DFT results

an As vacancy in the interface region of Al2O3 on As-terminated GaAs(001) (3.6 Å into the GaAs from interface 1, the upper As-terminated (001) face of GaAs against Al2O3, at a site bonded to 4 Ga) was studied in TASK (remark: one site in one model; a metastable level in HSE06; the same calculation in HSE06 missed its lab check), where its (+3/+2) charge transition level above the VBM of GaAs equals 0.00 eV.
interstitial H near the interface of HfO2 on Ga-terminated GaAs(001) (2.5 Å into the GaAs from interface 2, the lower cation-terminated (001) face of GaAs against HfO2, bonded to 1 As at charge +1, bonded to 1 Ga at charge -1) was studied in r2SCAN (remark: one site in one model; its depth differs with its charge; the same calculation in HSE06 missed its lab check), where its (+1/-1) charge transition level above the VBM of GaAs equals 0.73 eV.